DFT results

c-silicon, complex of zinc at a substitutional site and zinc at a substitutional site, charge 0, spin 1, about D3d symmetry, nucleus: Si with 4 Si at 2.36 Å, 3.83 Å from the atom with the most spin, mean of 6 alike by r2SCAN on HSE06 geometries (remark: the ground state is unsure; probably depends on the cell's size) → ∫(ρ↑ − ρ↓) dV over the atom's Voronoi cell 0.015 electrons